DFT-PBEsol run on Nb5CrMn4 (P4/mmm), (110) facet, 6.4 Å film finished: surface energy = 2.88 J/m²